Crystal, Space group, System, Method, Remark, Result
low-density amorphous InGaZnO₄ (5.24 g/cm³), -, "In atom (neighbours O at 2.11, 2.13, 2.13, 2.16 and 2.21 Å; nearest metal Zn at 3.02 Å; 6.9 Å from the defect) at an O vacancy holding one H (charge 0; as H on metal; the missing O was bonded to 2 Ga and 1 Zn; nearest metals Ga at 1.8 Å, Ga at 1.8 Å, In at 3.0 Å, Zn at 3.1 Å and Zn at 4.0 Å)", LAK on r2SCAN geometries, a learned potential made the glass; this form is never the stable one in HSE06, s-like net spin within the atom's PAW radius 0.001 electrons; p contribution to the atom's net spin in its projector augmented-wave (PAW) sphere 0.001 electrons; d-orbital spin population in the atom's PAW sphere 0.000 electrons
clean β-Ga₂O₃(010), -, "ordered monolayer of the carboxylic acid C5H10O2 (R-COOH → RCOO* + H*, R = butyl, H* on a surface anion)", rev-vdW-DF2, this kind of calculation missed its lab check, "surface density that minimises the energy per adsorbed molecule (1.46, 2.91 and 4.37 compared) 1.46 molecules/nm²"
SiO₂/4H-SiC(11-20), -, Si atom (bonded to 3 O at 1.61 to 1.67 Å and 1 Si at 2.37 Å; 1.1 Å from the defect's centre; 2.1 Å into the amorphous SiO2 from the interface) at an O vacancy (charge -2; 2.0 Å into the amorphous SiO2 from the interface) in a stack, DFT-HSE06, one small model of the interface; its carriers may lie in a trap of the stack's own; the defect has rebonded away from its first site, ground-state IAO charge of Si 1.39 e
a-In-Ga-O (cation ratio In:Ga = 1:1), -, "O atom (neighbours In at 2.09 Å (which has 6 O), In at 2.18 Å (5 O), In at 2.23 Å (6 O); 3.17 Å from the defect) at an O vacancy holding one H (charge -1; as H on metal; the missing O was bonded to 2 In and 1 Ga; nearest metals Ga at 1.9 Å, In at 2.3 Å, In at 2.5 Å, In at 3.6 Å and Ga at 3.7 Å)", DFT-r2SCAN, "such values missed their lab check; a learned potential made the glass; it may ionize in a larger cell; metals trap two of the electrons, and in HSE06 such forms are almost never as stable as charge +1", nuclear quadrupole coupling constant C_Q of ¹⁷O 4.17 MHz; quadrupolar asymmetry parameter η_Q 0.76
N₂O(ads) → NO(ads) + N(ads) on Ir(111) at a CO precoverage of 7.8 nm⁻², -, 1.03 nm² surface supercell, rev-vdW-DF2, "this method missed its lab check on clean surfaces' barriers; the layer rearranges into a higher form than its reference, and a lower one may exist; the barrier may be too high, as the path starts above the reactants' lowest state", activation barrier relative to the adsorbed reactant 0.59 eV
Co, Fm-3m, "Ti-N pair (Ti on Co's site and interstitial N), 108-site supercell", DFT-r2SCAN, "not checked against measurements; r2SCAN overstates cobalt's moment; only an order of magnitude, with no vibrational entropy", "common logarithm of the equilibrium pair formation constant at 100 °C (pairs over the product of unbound solutes, each normalised per host atom, at infinite dilution) 11.9; common logarithm of the equilibrium pair formation constant at 400 °C (pairs over the product of unbound solutes, each normalised per host atom, at infinite dilution) 6.9"
amorphous In-Ga oxide (In:Ga = 3:1), -, "O atom (bonded to 2 In and 2 Ga; 3.31 Å from the defect) at an O vacancy (charge 0; the missing O was bonded to 2 In and 1 Ga; nearest metals In at 1.9 Å, In at 2.1 Å, Ga at 2.1 Å, In at 3.4 Å and In at 3.5 Å)", HSE06 on r2SCAN geometries, such values missed their lab check; a learned potential made the glass; it may ionize in a larger cell, nuclear quadrupole coupling constant C_Q of ¹⁷O 3.15 MHz
Al(CH₃CH(CH₂)CH₃)(CH₃) on Al-terminated D0_23 ZrAl₃(110), -, -, rev-vdW-DF2, "some starts fell apart, so it may be short-lived", Bader charge on the adsorbate (net) -0.52 e; ΔΦ_ads at an area of 1.47 nm² per adsorbate -0.16 eV; ω_max of the adsorbate (harmonic) 2993 1/cm
gas-phase dissociative electron attachment e⁻ + ScH(NMe2)2 → ScH(NMe2) + NMe2⁻, -, -, r2SCAN-D4//ωB97X-D3(BJ), not checked against measurements, 0 K thermochemical limit for the reaction 3.28 eV
a-Ga-Zn-O (cation ratio Ga:Zn = 1:5), -, O atom (of those within 4 Å) whose 1s level changes most at an O vacancy holding one H (charge +1), HSE06 ΔSCF on r2SCAN geometries, "not checked against measurements; a learned potential made the glass; without the cell's charged background, about 0.2 eV higher per unit of positive charge; some sites include a lasting rearrangement of the glass", "O 1s BE shift vs. the defect-free film's O mean (average of 22 sites) 0.15 eV; O 1s BE shift vs. the defect-free film's O mean (lowest of 22 sites) -0.69 eV; O 1s binding energy minus its mean over O atoms in the defect-free film, highest of 22 sites 0.96 eV; relative O 1s binding energy (O mean in the defect-free film set to zero), mean across the 7 sites with 1 Ga + 2 Zn coordination -0.11 eV; relative O 1s binding energy (O mean in the defect-free film set to zero), mean across the 7 sites with 1 Ga + 3 Zn coordination 0.65 eV; mean O 1s core-level binding-energy shift over the 4 sites bonded to 3 Zn (relative to the O mean in the defect-free film) -0.53 eV"
ordered Hf₀.₅Zr₀.₅O₂, No. 7, "substitutional nitrogen on the oxygen site (NO), initially on an O site coordinated by 2 Hf + 2 Zr (mean bond 2.19 Å), after trapping an electron on an O site with 2 Hf + 2 Zr (mean bond 2.19 Å), magnetic moment 0 μB for q = +5 and 1 μB for q = +4, q = +4 in its metastable geometry", DD-r2SCAN, it has rearranged away from the named sites; one charge is never the lowest (negative U); an unsure charge correction; a lower structure may be missing; the host also self-traps holes; such values missed their lab check, PL band width W(0 K) for hole capture by the +4 state 0.48 eV
a-InGaZnO (In:Ga:Zn = 2:3:1), -, "O atom (bonded to 1 In, 1 Ga and 1 Zn; 2.99 Å from the defect) at an O vacancy holding one H (charge +1; as H on metal; the missing O was bonded to 2 In, 1 Ga and 1 Zn; nearest metals Ga at 2.1 Å, In at 2.2 Å, Zn at 2.3 Å, In at 2.9 Å and Ga at 3.5 Å)", LAK on r2SCAN geometries, such values missed their lab check; a learned potential made the glass, nuclear quadrupole coupling constant C_Q of ¹⁷O 3.86 MHz